{"formula": "CaGeF6", "sg": "R-3, #148", "xc": "DFT (LDA)", "remark": "doubtful: it includes the strain energy of another functional's geometry", "ΔE_f [eV per atom]": -3.26}
{"formula": "IrPdCuGa", "sg": "F-43m, #216", "xc": "DFT-PBEsol", "incompressibility [GPa]": 220}
{"formula": "Nb4C2SiSn", "sg": "P-6m2, #187", "case": "in the Hf4C2SiSn lattice", "xc": "DFT-PBEsol", "density of states within about 0.2 eV of the Fermi energy [states/eV per atom]": 0.518}
{"formula": "TiNb2Mn3", "sg": "P4/mmm", "xc": "rVV10+SOC", "net magnetic moment μ [μ_B/atom]": 0.04}
{"formula": "Cu4TiTe4", "sg": "I-42m", "case": "+0.75% uniaxial strain along [110]", "xc": "BLYP", "computed electronic band gap [eV]": 0.97}
{"formula": "Tl2VF6", "sg": "Fm-3m, #225", "case": "+0.8% axial strain in the [111] direction", "xc": "SCAN+rVV10", "spin polarization near the Fermi level [%]": 100, "maximum site-projected spin moment [μ_B]": 1.010}
{"formula": "HfTi2Te6", "sg": "P-31m, #162", "case": "-3% biaxial (0001) strain at constant perpendicular cell length", "xc": "r2SCAN+D3(BJ)", "average nearest-neighbor distance [Å]": 2.764, "min. Hf–1NN distance [Å]": 2.820, "first-shell Hf bond distance (max.) [Å]": 2.820}
{"formula": "Ga2Al3P3Sb2", "sg": "R3m, #160", "case": "in the Ga2Al3P3As2 lattice", "xc": "HSE03+SOC", "remark": "doubtful: the gap is so narrow that the bands may be crossed or inverted", "computed electronic band gap [eV]": 0.04}
{"formula": "ScAgSe2", "sg": "P-42_1m, #113", "xc": "DFT-PBEsol", "computed direct gap E_g,dir [eV]": 0.601}
{"formula": "eta-Ti3N2", "sg": "R-3m, #166", "case": "at a pressure of 10 GPa", "xc": "DFT-r2SCAN", "average volume per atom [Å3/atom]": 10.7}
{"formula": "Sc3BC3", "sg": "P4/mmm, #123", "xc": "WC", "average volume per atom [Å3/atom]": 12.0}
{"formula": "Ba3Sc4O9", "sg": "R-3, #148", "case": "+1.5% biaxial strain parallel to (11-20)", "xc": "DFT-HSE06", "computed direct gap E_g,dir [eV]": 5.181}